crystal  case  theory  remark  result
the gas-phase reaction Zr(SiH3)4 → Zr(SiH3)3 + SiH3  -  a collision-limit estimate on ωB97M-V//PBE0-D3(BJ)  not checked against measurements  log10 of the upper limit to the high-pressure-limit rate constant (s⁻¹) at 200 °C -6.7; log10 of the upper limit to the high-pressure-limit rate constant (s⁻¹) at 300 °C -2.4; log10 of the upper limit to the high-pressure-limit rate constant (s⁻¹) at 400 °C 0.6
Si36F8O68 model of FSG (SiOF) containing 7 atom % F  reaction Si-F + H2 → Si-H + HF of one molecule with one Si-F bond, cleavage of one typical 1.59 Å bond between the attacked Si (bonded to 1 F, 3 O) and F (bonded to 1 Si)  transition-state theory on r2SCAN+rVV10  not checked against measurements; the glass is a bond-switching model; no tunnelling or back reaction  decadic logarithm of the kinetic prefactor in s⁻¹ with the zero-point vibrational term at 25 °C 9.7; log10(k/s⁻¹) at 400 °C, with the molecule already next to the bond -10.3; log10(r/s⁻¹) for the per-bond rate r at 400 °C and an equilibrium gas pressure of 1 bar -12.9; decadic logarithm of the kinetic prefactor in s⁻¹ with the zero-point vibrational term at 400 °C 9.7; log10(k/s⁻¹) at 900 °C, with the molecule already next to the bond -1.9; log10(r/s⁻¹) for the per-bond rate r at 900 °C and an equilibrium gas pressure of 1 bar -4.5
dissociation of adsorbed Al(CH3)2 into adsorbed Al(CH3) and CH3 on the Al-terminated Al3Ti(110) surface  -  harmonic transition-state theory on rev-vdW-DF2  this method missed its lab check on barriers; no saddle, as the path falls straight to the products  log10 kf(200 °C) in s⁻¹ 12.0; log10 kf(300 °C) in s⁻¹ 12.0; log10 kf(400 °C) in s⁻¹ 12.0; log10 of the reverse reaction rate per site in s⁻¹ at unit coverages and 300 °C 11.5
a-Al2O3 surface, F surface density 7.2 nm⁻²  ligand transfer F* + SiHCl(CH3)2 → H* + SiFCl(CH3)2, which hands H to a top Al atom (originally bonded to 2 O and 2 F), lateral cell area of 1.11 nm²  ωB97M-V//r2SCAN+rVV10  r2SCAN+rVV10 missed its lab check on barriers; one patch of a glass that a learned potential made; the barrier may be largely the molecule's release from another site; the surface is metastable, as it has a lower form  ΔE‡ relative to the adsorbed state 1.28 eV; ETS − E_separated reactants 0.37 eV; reverse activation energy from the adsorbed products 0.70 eV; overall activation barrier including product desorption (maximum energy increase from any state to a subsequent one) 1.28 eV